Simulation summary

At the DFT (LDA) level, HfGe2SiO8 (Pmmm) (+1.5% uniaxial strain along [001], other dimensions held) shows a mh* (harmonic average over directions) of 1.803 m₀.
According to DFT-PBE, InGa2Al3N6 (Cm) (+2.25% shear strain between [010] and [100]) has a mh* (harmonic average over directions) of 0.684 m₀, an E_strain of 1.647 meV per atom and a shearing stress of 1.980 GPa.
According to DFT-PBE, ZrGeO4 (No. 65) has a mh* (harmonic average over directions) of 1.769 m₀.
At the DFT-PBEsol level, Ba4Cu2P3Cl3 (C2/m) shows a mh* (harmonic average over directions) of 0.784 m₀.
At the DFT-PBEsol level, ZnCdS2 (No. 156) (biaxial ε∥ = +3%, (0001) plane) shows a mh* (harmonic average over directions) of 0.347 m₀.
At the DFT (LDA) level, rock-salt BaO (No. 225) shows a mh* (harmonic average over directions) of 1.048 m₀.
According to revTPSS, AgInSi2O6 (No. 121) (remark: doubtful: the gap is so narrow that the bands may be inverted) has a mh* (harmonic average over directions) of 1.286 m₀.
According to PBE+D3(BJ), Sb2S3 (C2/m) (-4.5% uniaxial strain along [100], other dimensions held) (remark: doubtful) has a mh* (harmonic average over directions) of 0.305 m₀.
According to DFT (LDA), In2Al3As5 (R3m) has a mh* (harmonic average over directions) of 0.141 m₀.
According to DFT-PBEsol, Ti2SrBaO6 (No. 6) (remark: doubtful) has a mh* (harmonic average over directions) of 1.179 m₀.
According to DFT (LDA), AlInSb2 (No. 156) (biaxial ε∥ = -1.5%, (0001) plane) has a mh* (harmonic average over directions) of 0.082 m₀.
According to TPSS, BiSb3Se4Te2 (No. 6) (biaxial ε∥ = +3%, (001) plane) (remark: doubtful: the gap is so narrow that the bands may be inverted) has a mh* (harmonic average over directions) of 0.116 m₀.